bare (111) face of copper, bis(ethylcyclopentadienyl)ruthenium adsorbed on a full inhibitor layer of p-toluidine (bound by toluidine → C7H8N* + ½ H2; 4.0 per nm²), simulation cell cross-section 1.48 nm² by transition-state theory on r2SCAN+rVV10 (remark: not checked against measurements; with estimated vibrations) => common logarithm of k$_{des}$ in s⁻¹ for the molecularly adsorbed species leaving intact at 150 °C 12.0
amorphous SiO2 with 4.1 OH per nm², trihydrido(trimethylamine)aluminium adsorbed on a full inhibitor layer of (dimethylamino)trimethylsilane (bound by SiMe3(NMe2) + H* → SiC3H9* + C2H7N; 2.8 per nm²), 1.45 nm² cell by transition-state theory on HSE06-D3(BJ)//r2SCAN+rVV10 (remark: not checked against measurements; one patch of a glass that a learned potential made; the slab has a lower form; with estimated vibrations) => common logarithm of k$_{des}$ in s⁻¹ for the molecularly adsorbed species leaving intact at 150 °C 12.0, common logarithm of k$_{des}$ in s⁻¹ for the molecularly adsorbed species leaving intact at 250 °C 12.9
bare W(110), Mo(C6H6)2 adsorbed on a full inhibitor layer of aniline (bound by aniline → C6H6N* + ½ H2; 2.7 per nm²), less one molecule per cell,, 1.48 nm² cell by r2SCAN+rVV10 (remark: not checked against measurements; a structure isn't fully relaxed) => molecular ΔE$_{ads}$ (negative for binding) -1.07 eV
adsorbate-free amorphous HfO$_{2}$, reaction Ru(tmm)(CO)3 → Ru(tmm)(CO)2* + CO (Ru(tmm)(CO)3 = tricarbonyl(trimethylenemethane)ruthenium) at a full inhibitor layer of butanethiol (bound by BuSH → C4H9S* + H*; 0.8 per nm²), simulation cell cross-section 1.19 nm² by r2SCAN+rVV10 (remark: not checked against measurements; one patch of a glass that a learned potential made) => reaction energy to the adsorbed products, relative to the separated reactants 0.12 eV, overall reaction energy, separated reactants to separated products 0.58 eV
bare Ru(0001), tricarbonyl(trimethylenemethane)ruthenium adsorbed on a full inhibitor layer of hexafluoroacetylacetone (enol) (bound by Hhfac → C5HO2F6* + ½ H2; 2.5 per nm²), 1.57 nm² cell, gas at 10 Pa by transition-state theory on r2SCAN+rVV10 (remark: not checked against measurements; with estimated vibrations) => log10 of the equilibrium fractional coverage of the molecular (non-dissociated) precursor state at 250 °C, ignoring its reactions -9.7
amorphous MoO$_{3}$ with 4.1 OH/nm² (model of the native oxide on Mo), reaction Ru(tmm)(CO)3 → Ru(tmm)(CO)2* + CO (Ru(tmm)(CO)3 = tricarbonyl(trimethylenemethane)ruthenium) at a full inhibitor layer of pyridine (bound by pyridine → C5H4N* + H*; 2.0 per nm²), simulation cell cross-section 1.46 nm² by r2SCAN+rVV10 (remark: not checked against measurements; its electronic state is in doubt; one patch of a glass that a learned potential made) => transition-state energy referenced to the reactants at infinite separation 0.91 eV, change in transition-state energy due to the inhibitor (inhibited − uninhibited, most favorable site on each) 0.12 eV, overall reaction energy, separated reactants to separated products 0.97 eV
OH-terminated amorphous Al$_{2}$O$_{3}$ (7.2 OH nm⁻²), reaction [C6H6N]* + GaCl3 → Cl* + [C6H6N]GaCl2 at a full inhibitor layer of aniline (bound by aniline + OH* → C6H6N* + H2O; 4.5 per nm²), less one molecule per cell,, simulation cell cross-section 1.11 nm² by HSE06-D3(BJ)//r2SCAN+rVV10 (remark: not checked against measurements; from a constrained structure, not a true saddle; one patch of a glass that a learned potential made; the slab has a lower form) => transition-state energy referenced to the reactants at infinite separation -0.42 eV, ΔE‡ (from the adsorbed state) 0.83 eV
bare (0001) face of cobalt, trimethoxy(propyl)silane adsorbed, simulation cell cross-section 1.47 nm² by r2SCAN+rVV10 => shortest O–Co distance between the molecule and the surface (O in the molecule, Co in the surface) 2.17 Å, sum of the Bader net atomic charges over the adsorbed molecule -0.06 e